First-principles data

formula  space group  theory  result
AgAsP2Se6  R-3  r2SCAN+rVV10  mh (∥ ab) 1.7 m₀; hole effective mass along [001] 1.2 m₀
BiICl4  C2/c  r2SCAN+rVV10  mh* at 9° from [101] 1.8 m₀; hole effective mass along the b axis 2.6 m₀; mh* at 15° from [10−1] 5.7 m₀
Li3Tl3MgBr8  R-3m  r2SCAN+rVV10  mh (∥ ab) 2.1 m₀; hole effective mass along [001] 0.30 m₀
KNbO3  Amm2  r²SCAN  mh* along a 1.3 m₀; hole effective mass along [001] 2.4 m₀; hole effective mass along the b axis 2.6 m₀
Pr2O2Te  I4/mmm  r²SCAN  mh (∥ ab) 0.38 m₀; hole effective mass along [001] 2.6 m₀
TbHoN2  R-3m  r²SCAN  mh (∥ ab) 0.46 m₀; hole effective mass along [001] 0.47 m₀
BaSrAuN  Cmcm  r2SCAN+rVV10  mh* along a 0.38 m₀; hole effective mass along [001] 0.49 m₀; hole effective mass along the b axis 1.5 m₀
GdPdSbO6  P312  r²SCAN  mh (∥ ab) 5.2 m₀; hole effective mass along [001] 2.1 m₀